Computed values

DFT (PBEsol) gives a SrPtGa(112̄0) slab (space group P6̄m2, #187) (10.8 Å thick layer) a work function of 3.4 eV.